Formula  Space group  System  Method  Remark  Result
bare cubic TaN(100), distorted  -  surface Ta atom (bonded to 5 N, and to C of the adsorbate; 0.6 Å below the adsorbate-free surface's top heavy atom) beside reacted hexafluorobutadiene (split into C4F2 (on N and Ta) and 4 × F (on Ta)), coverage 0.65 per nm²  r2SCAN ΔSCF on r2SCAN+rVV10 geometries  its lab check passed, but had no case like this; the thin slab distorts; the surface is metastable, as it has a lower form; the slab is probably too thin, so it may be 0.4 eV off; its calibration, in a metal, may not carry over; other products may be lower  Ta 4f7/2 BE (vs. EF, one-point calibration to experiment) 23.95 eV
amorphous SiO2 with 4.1 × 10¹⁴ Si-CH3 groups/cm²  -  etch step (*O)2Si(CH3)2 + H2O(g) → (*O)2Si(CH3)(OH) + CH4(g) (H2O replacing CH3), 1.45 nm² slab cell, reaction at the Si with starting bonds of 1.64 and 1.65 Å to O and 1.84 and 1.85 Å to C, of which the 1.85 Å one is cleaved  r2SCAN+rVV10  one patch of a glass that a learned potential made; one site of one small amorphous model  vacuum-aligned HOMO level of the starting slab -7.25 eV; energy of the lowest unoccupied state of the initial slab, referenced to vacuum -1.11 eV; Δμz per cell (TS − initial surface, z pointing out of the surface) 0.05 e Å
nickel monoaluminide  Pm-3m  step along [010] on the Al-terminated (100) surface, unreconstructed, one layer high, from the vicinal (301) surface with terraces 8.6 Å wide, second lowest-energy edge termination in PBEsol at midway chemical potentials, whose least coordinated atom is Al with 6 neighbours, with 0.5 more Al atoms per period than the crystal and its terraces would have, for the Ni atom with 12 neighbours within 2.98 Å  PBEsol  -  outward relaxation perpendicular to the vicinal surface relative to the bulk-terminated position 0.13 angstrom; mean signed deviation of bond lengths from their bulk values 2.1 %; mean energy of the filled d states (EF set to zero) -2.23 eV
a-HfO2 slab with 6.7 surface OH per nm²  -  full inhibitor layer of methanethiol (bound by MeSH + OH* → CH3S* + H2O), inhibitor coverage 3.3 nm⁻² (molecules), 1.19 nm² cell  optB88-vdW//r2SCAN+rVV10  r2SCAN+rVV10 missed its lab check on layers' densities and losses; one patch of a glass that a learned potential made  mean reaction energy per molecule 0.07 eV; adsorption reaction energy of the weakest-bound molecule in the layer (negative = exothermic) 0.26 eV
gas-phase dissociation GaCl3(PH3)⁺ (in loosely held pieces) → GaCl2(PH3)⁺ + Cl  -  -  ωB97M-V//ωB97X-D3(BJ)  not checked against measurements; DFT may falsely share the charge between the ion's pieces  energy change on dissociation at 0 K 1.28 eV
gaseous SiHFCl  -  name: chlorofluorosilyl radical  CCSD(T)//ωB97X-D3(BJ)  not checked against measurements  vertical ionization energy 9.23 eV; vertical electron affinity 1.27 eV; anion vertical electron detachment energy (VEDE) 2.78 eV
β-ZrF4(100)  -  reaction Zr(CO)* + CO(g) → Zr(CO)2* at a top Zr atom (originally bonded to 6 F), 1.54 nm² cell  r2SCAN+rVV10  not checked against measurements  energy of reaction for ligand uptake -0.39 eV
amorphous In-Ga-Zn-O (In:Ga:Zn = 1:1:4)  -  O atom (bonded to 1 Ga and 3 Zn; 2.85 Å from the defect) at an O vacancy (charge +2; the missing O was bonded to 1 In and 3 Zn; nearest metals Zn at 2.0 Å, Zn at 2.3 Å, In at 2.4 Å, Zn at 2.6 Å and Zn at 3.3 Å)  LAK on r2SCAN geometries  such values missed their lab check; a learned potential made the glass  ¹⁷O C_Q -2.32 MHz
CH3CH(CH3)NC(CH3)N(a) → CH3CH(CH2)NC(CH3)N(a) + H(a) on CoAl(110)-Al/Co  -  -  optB88-vdW//rev-vdW-DF2  the same calculation in rev-vdW-DF2 missed its lab check  activation energy from the adsorbed reactant 0.72 eV
Si(111), with one H on each top Si atom  -  etch step (*Si)2Si(OH)2 + H2O(g) → (*Si)Si(OH)3 + *SiH (H2O breaking the Si-Si back bond; once the site has reacted with 1 H2O), 1.15 nm² cell  transition-state theory on HSE06-D3(BJ)//r2SCAN+rVV10  r2SCAN+rVV10 missed its lab check on barriers  log10(r/s⁻¹) for barrier crossing per vacant site from the gas at 1 Torr and 25 °C -13.6; log10(r/s⁻¹) for barrier crossing per vacant site from the gas at 1 Torr and 250 °C -7.2; log10(r/s⁻¹) for barrier crossing per vacant site from the gas at 1 Torr and 600 °C -3.8; log10 k (k in s⁻¹, reaction from the adsorbed state, 25 °C) -10.0; log10 k (k in s⁻¹, reaction from the adsorbed state, 250 °C) -0.9; log10 k (k in s⁻¹, reaction from the adsorbed state, 600 °C) 3.9
Ni at the bcc Mo Σ5 (210)[001] symmetric tilt GB  -  replacing molybdenum 0.3 Å from the grain-boundary plane, one solute atom for every 0.89 nm²  r2SCAN  this method missed its lab check  E_seg relative to a substitutional site in bulk Mo (negative if bound) -1.54 eV
low-density amorphous InGaZnO4 (5.24 g/cm³)  -  In atom (bonded to 5 O at 2.03 to 2.35 Å), sample 2, generated by quenching, no defect introduced  LAK on r2SCAN geometries  such values missed their lab check, which had only other elements; a learned potential made the glass  quadrupole coupling constant C_Q of ¹¹⁵In -238 MHz
amorphous In-Ga-Zn-O (In:Ga:Zn = 1:2:1)  -  O atom (neighbours Ga at 1.84 Å (which has 3 O), Zn at 2.11 Å (5 O), In at 2.17 Å (5 O), In at 2.35 Å (5 O); 2.35 Å from the defect) at an O vacancy (charge +1; the missing O was bonded to 1 In, 2 Ga and 1 Zn; nearest metals Ga at 1.9 Å, Zn at 2.0 Å, In at 2.3 Å, Ga at 2.5 Å and Ga at 3.1 Å)  HSE06 on r2SCAN geometries  not checked against measurements; a learned potential made the glass; this form is never the stable one in HSE06  ¹⁷O isotropic hyperfine coupling constant -68.4 MHz; ¹⁷O hyperfine coupling Axx (smallest-magnitude principal value) -53.2 MHz; intermediate-magnitude principal value of the ¹⁷O hyperfine tensor -53.8 MHz; ¹⁷O hyperfine principal value (largest in magnitude) -98.2 MHz
zirconium(IV) oxide  Pca2_1  B replacing O, 4a site, nearest neighbours 4 Zr + 3 O, d_avg = 2.35 Å  HSE06  the host's gap may be too narrow  (3+/+) thermodynamic transition level above the valence band edge 3.95 eV; (3+/+) thermodynamic transition level below the conduction band edge 1.58 eV
fcc Ir Σ13(431)/[-111] STGB  -  -  r2SCAN + Landauer transport  this method missed its lab check; may not be converged  area-specific resistance 0.644 fΩ m²; R̄ 56.4 %; ballistic Landauer conductance per unit area 0.8765 ×10¹⁵ S/m²
anatase titanium(IV) oxide  I4_1/amd  interstitial Mg (Mg_i) diffusion, path: the lowest for long-range travel, charge +2  r2SCAN  not checked against measurements  diffusion energy barrier 0.64 eV; migration volume ΔVm = ∂Em/∂P 2.0 Å^3; slope of migration energy vs. tensile biaxial strain in the (001) plane 65 meV/%; lowest (signed) strain coefficient of the migration energy among orientations, under uniaxial tension along [100] -64 meV/%; max. dE_m/dε over orientations (uniaxial stress ∥ [100], tensile ε > 0) 117 meV/%
clean C54-TiSi2(001)  -  surface Si atom (bonded to 4 Ti and 3 Si, and to Zn of the adsorbate; level with the adsorbate-free surface's top heavy atom; one of 2 alike) beside intact adsorbed ZnEt2, coverage 0.64 × 10¹⁴ cm⁻²  r2SCAN+rVV10  the thin slab distorts; the surface is metastable, as it has a lower form  shortest Si-Ti bond distance 2.50 angstrom; longest Si–Ti bond length 2.83 angstrom; length of the shortest silicon–silicon bond 2.53 angstrom; largest bonded Si–Si distance 2.60 angstrom; Si–Zn bond length to the adsorbate 2.42 angstrom
gas-phase dissociation Mo(C4H6)(CO)4 → Mo(CO)4 + 1,3-C4H6  -  ligand: butadiene  PBE0-D3(BJ)//ωB97X-D3(BJ)  not checked against measurements  BDE(0 K) 2.08 eV
native cobalt oxide, modelled as wurtzite CoO(0001) with 5.7 bridging OH/nm²  -  reaction C5H7O2* + H2 → Hacac + H* at a full inhibitor layer of acetylacetone (enol) (bound by Hacac + OH* → C5H7O2* + H2O; 2.8 per nm²), A = 1.40 nm² per cell  r2SCAN+rVV10  -  dTS(H–O) of the bond formed in the reaction 1.22 angstrom; dTS(H–Co) of the bond formed in the reaction 1.66 angstrom; transition-state distance of the cleaved H-H bond 1.00 angstrom; smallest of the 3 scissile oxygen–cobalt bond distances at the transition state 2.05 angstrom; longest oxygen–cobalt distance in the transition state among the 3 such bonds broken in the reaction 3.53 angstrom; lower limit on the imaginary-mode wavenumber at the TS 583 cm^-1
H2O2 + Si(OH)(OSiH3)3 → Si(OH)(OOH)(OSiH3)2 + SiH3(OH) (in water)  -  non-ionized species at 1 mol·L⁻¹ in pure water, solvent not modeled explicitly  ωB97M-V/C-PCM//B3LYP-D4  checked against only a few measurements  Gibbs free energy change for the reaction at 25 °C 28.4 kJ mol⁻¹
gaseous Mo(O)Me⁺  -  triplet, cation of: methyloxomolybdenum  B2GP-PLYP-D3(BJ)//ωB97X-D3(BJ)  the singlet is spin-contaminated, so the true gap is probably about twice this  singlet–triplet electronic energy gap (ES − ET) 0.26 eV
O3 on pristine cubic (bixbyite) In2O3(111)  -  coverage 0.56 per nm², reacted: split into O2 (on In) and O (on In and O), 1 O-O bond opened  r2SCAN+rVV10  other products may be lower  reactive adsorption energy E_ads vs. gas-phase adsorbate (more negative = stronger binding) -1.46 eV
a-Ga2O3  -  O atom (bonded to 3 Ga; 3.39 Å from the defect) at an O vacancy (charge +2; the missing O was bonded to 3 Ga; nearest metals Ga at 2.1 Å, Ga at 2.4 Å, Ga at 3.0 Å, Ga at 3.2 Å and Ga at 3.5 Å)  LAK on r2SCAN geometries  such values missed their lab check; a learned potential made the glass; the structure isn't a minimum in HSE06; includes a lasting rearrangement of the glass  ¹⁷O C_Q 6.28 MHz
B4 zinc monoxide  -  C replacing O, charge state +1, total spin 3/2, approximate point group C3v  HSE06  this charge is never the stable one  total spin population on the C atoms 2.01 electrons; total spin population on the O atoms 0.55 electrons; total spin population on the Zn atoms 0.45 electrons